Calculations on In3Li5O4 [C2/m] with PBE yield a density of 4.386 g/cm³, a mean distance to the nearest neighbour of 2.013 Å, a lattice constant a of 8.445 Å, a lattice constant b of 6.695 Å, a lattice constant c of 6.087 Å and a β of the conventional cell of 102.9 °.

Calculations on TaCrCN [#160] with SevenNet-l3i5 (machine-learned potential) yield an energy of formation of -0.45 eV/atom.

With MACE-MPA-0 (machine-learned potential), we obtain for SnSi3Ge4 [#38] (+2.4% strain applied along the [010] axis) an energy relative to the unstrained cell of 3.497 meV/atom and a uniaxial stress, positive in tension of 1.957 GPa.

Calculations on zirconium molybdenum nitride (ZrMoN2) [#187] with PET-OMAD-S (machine-learned potential) yield an energy of formation of -1.09 eV/atom.